First-principles data

With HSE06, we obtain for the (010) alpha-tin tungstate surface (terminated by half a plane of Sn over O, from the bulk band edges) an ionization potential of 5.47 eV.